Calculated properties

SrYGaO4 (I4mm), at 4 GPa
functional: DFT-PBE
electron band mass: 0.58 m_0

Pb6ZnS7 (R-3m)
functional: DFT-r2SCAN
electron band mass: 0.27 m_0

ScSbSe2Te (R3m)
functional: LDA (VWN)
electron band mass: 0.53 m_0

palladium ditelluride (PdTe2), two-dimensional crystal, in-plane strain: -2%, biaxial
functional: DFT-r2SCAN
electron band mass: 0.99 m_0

molybdenum disulphide (MoS2), two-dimensional crystal, uniaxial ε = -0.5% along the shortest lattice translation
functional: DFT (LDA)
electron band mass: 0.46 m_0

rhombohedral BTO, ε_[0001] = +1.5%, uniaxial
functional: DFT-PBEsol
remark: doubtful
electron band mass: 1.05 m_0
experiment: BaTiO3 (P4mm): electron mass = 6.5 m_e (n-type)

gallium orthophosphate (GaPO4) (I-4), ε_[110] = +1.2%, uniaxial
functional: rSCAN
electron band mass: 0.55 m_0

pyrite-type HInO2
functional: DFT-PBEsol
electron band mass: 0.20 m_0

ordered Mg0.5Zn0.5SnO3 (R3)
functional: mBJ
electron band mass: 0.35 m_0

ordered Sn0.5Si0.5O2 (I4_1md)
functional: AM05
electron band mass: 0.28 m_0

NaHSeO4 (P21/c)
functional: LAK
electron band mass: 0.56 m_0

titania (TiO2) (P4_2/nmc), at 4 GPa
functional: PBEsol+U
electron band mass: 0.83 m_0
experiment: TiO2 (anatase, I41/amd) at ambient pressure: electron mass = 1 m_e (single crystal)